First-principles data

Compound; System; Method; Remark; FS segregation energy with the solute in its most stable site on either fracture surface, substitutional site in bulk Ru as zero (negative = bound) [eV]
Ti at a Σ = 7 (0001) twist boundary in hcp Ru; areal solute density 1/1.33 nm⁻²; r²SCAN; not checked against measurements; -0.51